DFT results

Formula, Symmetry, Method, Result
Zr3Si (zirconium silicide), P4_2/n, r²SCAN, "rms displacement at 298 K (Zr, c) 0.078 Å; rms displacement at 298 K (Zr, perpendicular to c) 0.074 Å; rms displacement at 298 K (Si, c) 0.073 Å; rms displacement at 298 K (Si, perpendicular to c) 0.074 Å"
SrCuP2O7, P2_1/c, r²SCAN, "rms displacement at 298 K (Sr, a) 0.084 Å; rms displacement at 298 K (Sr, b) 0.090 Å; rms displacement at 298 K (Sr, c) 0.091 Å; rms displacement at 298 K (Cu, a) 0.095 Å; rms displacement at 298 K (Cu, b) 0.073 Å; rms displacement at 298 K (Cu, c) 0.076 Å"
1:2 ordered perovskite Ba3ZnTa2O9, -, r²SCAN, "rms displacement at 298 K (O, c) 0.084 Å; rms displacement at 298 K (O, perpendicular to c) 0.084 Å"
CsFeI3 (cesium iron iodide), C2/c, r²SCAN+U+rVV10, "rms displacement at 298 K (I, a) 0.153 Å; rms displacement at 298 K (I, b) 0.157 Å; rms displacement at 298 K (I, c) 0.173 Å"
Mg3Mn2O8 (magnesium manganese oxide), Cmce, r²SCAN+U, "rms displacement at 298 K (Mg, a) 0.072 Å; rms displacement at 298 K (Mg, b) 0.084 Å; rms displacement at 298 K (Mg, c) 0.077 Å; rms displacement at 298 K (Mn, a) 0.066 Å; rms displacement at 298 K (Mn, b) 0.060 Å; rms displacement at 298 K (Mn, c) 0.063 Å"
SrAu2O4 (strontium gold oxide), I4_1/a, r²SCAN, "rms displacement at 298 K (Sr, c) 0.082 Å; rms displacement at 298 K (Sr, perpendicular to c) 0.084 Å; rms displacement at 298 K (Au, c) 0.058 Å; rms displacement at 298 K (Au, perpendicular to c) 0.069 Å; rms displacement at 298 K (O, c) 0.074 Å; rms displacement at 298 K (O, perpendicular to c) 0.089 Å"
Pr-Cu-In compound PrCuIn, P-62m, r²SCAN, "rms displacement at 298 K (Pr, c) 0.097 Å; rms displacement at 298 K (Pr, perpendicular to c) 0.093 Å; rms displacement at 298 K (Cu, c) 0.110 Å; rms displacement at 298 K (Cu, perpendicular to c) 0.106 Å; rms displacement at 298 K (In, c) 0.097 Å; rms displacement at 298 K (In, perpendicular to c) 0.092 Å"
Sr2RhRuO6 (strontium rhodium ruthenium oxide), R-3, r²SCAN, "rms displacement at 298 K (Sr, c) 0.085 Å; rms displacement at 298 K (Sr, perpendicular to c) 0.079 Å; rms displacement at 298 K (Rh, c) 0.052 Å; rms displacement at 298 K (Rh, perpendicular to c) 0.051 Å; rms displacement at 298 K (Ru, c) 0.052 Å; rms displacement at 298 K (Ru, perpendicular to c) 0.050 Å"
NaTiF4, Pbcn, r²SCAN+U, "rms displacement at 298 K (Na, a) 0.139 Å; rms displacement at 298 K (Na, b) 0.132 Å; rms displacement at 298 K (Na, c) 0.127 Å; rms displacement at 298 K (Ti, a) 0.086 Å; rms displacement at 298 K (Ti, b) 0.081 Å; rms displacement at 298 K (Ti, c) 0.093 Å"
Li2PdP2O7, Imma, r²SCAN, "rms displacement at 298 K (Li, a) 0.136 Å; rms displacement at 298 K (Li, b) 0.113 Å; rms displacement at 298 K (Li, c) 0.160 Å; rms displacement at 298 K (Pd, a) 0.106 Å; rms displacement at 298 K (Pd, b) 0.080 Å; rms displacement at 298 K (Pd, c) 0.113 Å"
Th(SO4)(OH)2, Pnma, r²SCAN, "rms displacement at 298 K (S, a) 0.085 Å; rms displacement at 298 K (S, b) 0.087 Å; rms displacement at 298 K (S, c) 0.080 Å; rms displacement at 298 K (O, a) 0.112 Å; rms displacement at 298 K (O, b) 0.129 Å; rms displacement at 298 K (O, c) 0.124 Å"
RbPSeS2, Immm, r²SCAN+rVV10, "rms displacement at 298 K (Se, a) 0.186 Å; rms displacement at 298 K (Se, b) 0.146 Å; rms displacement at 298 K (Se, c) 0.140 Å; rms displacement at 298 K (S, a) 0.157 Å; rms displacement at 298 K (S, b) 0.192 Å; rms displacement at 298 K (S, c) 0.166 Å"
CuInTe2 (copper indium telluride), I-42d, r²SCAN+rVV10, "rms displacement at 298 K (Cu, c) 0.131 Å; rms displacement at 298 K (Cu, perpendicular to c) 0.136 Å; rms displacement at 298 K (In, c) 0.121 Å; rms displacement at 298 K (In, perpendicular to c) 0.120 Å; rms displacement at 298 K (Te, c) 0.112 Å; rms displacement at 298 K (Te, perpendicular to c) 0.111 Å"
orthorhombic BaSi2, Pnma, r²SCAN, "rms displacement at 298 K (Ba, a) 0.117 Å; rms displacement at 298 K (Ba, b) 0.111 Å; rms displacement at 298 K (Ba, c) 0.112 Å; rms displacement at 298 K (Si, a) 0.119 Å; rms displacement at 298 K (Si, b) 0.119 Å; rms displacement at 298 K (Si, c) 0.115 Å"
Sr2CaSe3, Immm, r²SCAN+rVV10, "rms displacement at 298 K (Se, a) 0.093 Å; rms displacement at 298 K (Se, b) 0.095 Å; rms displacement at 298 K (Se, c) 0.093 Å"
BaIBr, Pnma, r²SCAN+rVV10, "rms displacement at 298 K (Ba, a) 0.123 Å; rms displacement at 298 K (Ba, b) 0.120 Å; rms displacement at 298 K (Ba, c) 0.125 Å; rms displacement at 298 K (I, a) 0.129 Å; rms displacement at 298 K (I, b) 0.132 Å; rms displacement at 298 K (I, c) 0.131 Å"
C2HK5N4, P4/ncc, r²SCAN+rVV10, "rms displacement at 298 K (K, c) 0.143 Å; rms displacement at 298 K (K, perpendicular to c) 0.138 Å; rms displacement at 298 K (C, c) 0.130 Å; rms displacement at 298 K (C, perpendicular to c) 0.114 Å; rms displacement at 298 K (N, c) 0.142 Å; rms displacement at 298 K (N, perpendicular to c) 0.148 Å"
Bi2GeO5, Cmc2_1, r²SCAN, "rms displacement at 298 K (Bi, a) 0.090 Å; rms displacement at 298 K (Bi, b) 0.087 Å; rms displacement at 298 K (Bi, c) 0.087 Å; rms displacement at 298 K (Ge, a) 0.071 Å; rms displacement at 298 K (Ge, b) 0.074 Å; rms displacement at 298 K (Ge, c) 0.075 Å"
CuHg2GaTe4 (copper mercury gallium telluride), I-42m, r²SCAN+rVV10, "rms displacement at 298 K (Te, c) 0.122 Å; rms displacement at 298 K (Te, perpendicular to c) 0.124 Å"
CoSbS, Pbca, r²SCAN, "rms displacement at 298 K (S, a) 0.064 Å; rms displacement at 298 K (S, b) 0.065 Å; rms displacement at 298 K (S, c) 0.063 Å"
PbZnF6 (lead zinc fluoride), R-3, r²SCAN, "rms displacement at 298 K (Pb, c) 0.090 Å; rms displacement at 298 K (Pb, perpendicular to c) 0.101 Å; rms displacement at 298 K (Zn, c) 0.098 Å; rms displacement at 298 K (Zn, perpendicular to c) 0.109 Å; rms displacement at 298 K (F, c) 0.135 Å; rms displacement at 298 K (F, perpendicular to c) 0.132 Å"
SnP2O6F2, P-3, r²SCAN+rVV10, "rms displacement at 298 K (F, c) 0.099 Å; rms displacement at 298 K (F, perpendicular to c) 0.140 Å"
Dy3BeCrS7 (dysprosium beryllium chromium sulfide), P6_3, r²SCAN, "rms displacement at 298 K (S, c) 0.082 Å; rms displacement at 298 K (S, perpendicular to c) 0.087 Å"
Sr6TeSe2S3, C2/m, r²SCAN+rVV10, "rms displacement at 298 K (Se, a) 0.095 Å; rms displacement at 298 K (Se, b) 0.095 Å; rms displacement at 298 K (Se, c) 0.095 Å; rms displacement at 298 K (S, a) 0.096 Å; rms displacement at 298 K (S, b) 0.096 Å; rms displacement at 298 K (S, c) 0.096 Å"